crystal & space group & theory & result & expt. \\
\hline
ZnGa4 & P4/mmm & r2SCAN & small-sphere absorption in water over the 400–700 nm range 5.8 μm²/μm³; small-sphere absorption in water over the 700–1350 nm range 1.8 μm²/μm³ & - \\
monoclinic Ca2Ag3AsO6 & C2/m & r2SCAN & magnitude of e²qQ/h at the As site 2.18 MHz; highest nuclear quadrupole resonance frequency of arsenic 1.21 MHz & - \\
orthorhombic Mg2BiBr & Cmcm & r2SCAN shifted to the HSE06 gap+SOC & real part of the refractive index for E ∥ a at 589 nm 3.68; refractive index n along [010] at λ = 589 nm 2.61; index of refraction along c at a wavelength of 589 nm 3.10 & - \\
monoclinic Ag3TcCl7 & Cm & r2SCAN+rVV10 & hole effective mass along b 1.8 m₀; hole eff. mass (10° from [101]) 3.9 m₀; hole eff. mass (7° from [10−1]) 6.3 m₀ & - \\
hexagonal Y3Mg3AgAl2 & P-62m & r2SCAN & electronic density of states at the Fermi level N(E_F) 0.42 per eV per atom & - \\
trigonal MgAl2O4 & P3m1 & r2SCAN shifted to the HSE06 gap & photon energy at which the direct absorption coefficient reaches 1 μm⁻¹ 6.80 eV; calculated absorption threshold measured from the band-gap energy 0.12 eV; photon energy at which the direct absorption coefficient reaches 10 μm⁻¹ 7.74 eV; α at 589 nm (direct transitions only) 0.00 per μm; photovoltaic efficiency limit of a 0.5 μm film from direct optical transitions 0.0 % & - \\
C3H11NO7P2Zn & P-1 & r2SCAN+rVV10 & average Bader volume per N atom 8.7 Å³; average Bader volume per H atom 4.1 Å³; average Bader volume per Zn atom 11.1 Å³; average Bader volume per C atom 9.6 Å³; average Bader volume per P atom 3.4 Å³; average Bader volume per O atom 17.3 Å³ & - \\
In2O3 & R-3 & HSE06 & calculated smallest direct gap 2.74 eV; calculated band gap with SOC 2.74 eV & In2O3 (bixbyite, Ia-3): optical gap 3.71 eV; In2O3 (cubic, Ia-3): band gap 2.6 eV (indirect, forbidden) \\